{"formula": "Zn7MgS7Te", "sg": "P1", "case": "neutral v_S (site 3 of 7), vs. pure elements, 32 atoms/cell", "xc": "r²SCAN+D3(BJ)", "remark": "doubtful: it includes the strain energy of another functional's geometry", "defect formation enthalpy ΔH_f [eV]": 4.24}
{"formula": "AlPtNb6", "sg": "Pm-3", "case": "neutral Pt_Nb, vs. pure elements, 32 atoms/cell", "xc": "r²SCAN-L", "remark": "doubtful: it includes the strain energy of another functional's geometry", "defect formation enthalpy ΔH_f [eV]": -0.91}
{"formula": "Eu2Hf2O7", "sg": "Fd-3m", "case": "neutral O vacancy (next to 2 Hf), 44-atom cell, from the pure elements", "xc": "r²SCAN", "remark": "doubtful: it includes the strain energy of another functional's geometry", "defect formation enthalpy ΔH_f [eV]": 2.91}
{"formula": "Zn6BeS4Te3", "sg": "Cm", "case": "neutral v_Zn (site 2 of 6), vs. pure elements, 28 atoms/cell", "xc": "r²SCAN+D3(BJ)", "defect formation enthalpy ΔH_f [eV]": 2.61}